Calculations on an ordered monolayer of the thiol C11H25NS (R-SH → RS* + ½ H2, R = 11-aminoundecyl) on clean NiAl(110) surface with rev-vdW-DF2 (remark: this kind of calculation missed its lab check) yield a packing density with the lower energy per molecule (3.46 vs. 4.33) of 3.46 molecules/nm². Calculations on an ordered monolayer of the alcohol C18H38O (R-OH → RO* + H*, R = octadecyl, H* on a surface anion) on bare rutile SnO₂(110) with rev-vdW-DF2 (remark: this kind of calculation missed its lab check; sensitive to the slab's thickness; at one density or more, protons moved, so the layer isn't quite the equation's product) yield a most favourable monolayer density in terms of energy per molecule (of 2.33, 3.11 and 4.66) of 2.33 molecules/nm². With rev-vdW-DF2, we obtain for an ordered monolayer of the thiol C11H24OS (R-SH → RS* + ½ H2, R = 11-hydroxyundecyl) on clean RuAl(110) surface (remark: this kind of calculation missed its lab check; r2SCAN+rVV10's magnetism here may be an artefact) a most favourable monolayer density in terms of energy per molecule (of 3.19, 3.99 and 5.32) of 3.99 molecules/nm². With rev-vdW-DF2, we obtain for an ordered monolayer of the thiol C11H22S (R-SH → RS* + H*, R = undec-10-enyl, H* on a surface anion) on bare AlN(10-10) (remark: this kind of calculation missed its lab check) a most favourable monolayer density in terms of energy per molecule (of 2.59, 3.24 and 4.32) of 3.24 molecules/nm². Calculations on an ordered monolayer of the sulfonic acid C12H26O3S (R-SO3H → RSO3* + ½ H2, R = dodecyl) on clean Ir(111) single-crystal surface with r²SCAN+rVV10 on rev-vdW-DF2 geometries (remark: this kind of calculation missed its lab check) yield a most favourable monolayer density in terms of energy per molecule (of 3.93, 4.49 and 5.24) of 4.49 molecules/nm². Calculations on an ordered monolayer of the alcohol C4H10O (R-OH → RO* + H*, R = butyl, H* on a surface anion) on clean MgO(100) surface with rev-vdW-DF2 (remark: this kind of calculation missed its lab check; at one density or more, protons moved, so the layer isn't quite the equation's product) yield a most favourable monolayer density in terms of energy per molecule (of 3.25, 3.79 and 4.55) of 3.25 molecules/nm².